First-principles data

[BSE on r2SCAN] Cu3STaTe3 (R3m): S K-edge linear dichroism = 0.28 Mb, BSE depth of the lowest-energy S K-edge XAS peak below the CBM = 0.5 eV
[BSE on r2SCAN] tungsten disulfide (WS2) (P63/mmc): S K-edge linear dichroism = 0.36 Mb, BSE depth of the lowest-energy S K-edge XAS peak below the CBM = -0.1 eV
[BSE on r2SCAN] Cu2O2S2Sr2Zn (I4/mmm): S K-edge linear dichroism = 0.13 Mb, BSE depth of the lowest-energy S K-edge XAS peak below the CBM = -2.1 eV
[BSE on r2SCAN] In5P3S3 (Pmm2): S K-edge linear dichroism = 0.20 Mb, BSE depth of the lowest-energy S K-edge XAS peak below the CBM = -0.6 eV
[BSE on r2SCAN] KLaS2 (R-3m): S K-edge linear dichroism = 0.10 Mb, BSE depth of the lowest-energy S K-edge XAS peak below the CBM = -2.5 eV
[BSE on r2SCAN] SrBi4S7 (Cm): S K-edge linear dichroism = 0.16 Mb, BSE depth of the lowest-energy S K-edge XAS peak below the CBM = -1.2 eV
[BSE on r2SCAN] IrSSb (Pca21): S K-edge linear dichroism = 0.06 Mb, BSE depth of the lowest-energy S K-edge XAS peak below the CBM = -0.6 eV
[BSE on r2SCAN] ordered Mg0.2Cd0.8S (I-4): S K-edge linear dichroism = 0.01 Mb, BSE depth of the lowest-energy S K-edge XAS peak below the CBM = -1.1 eV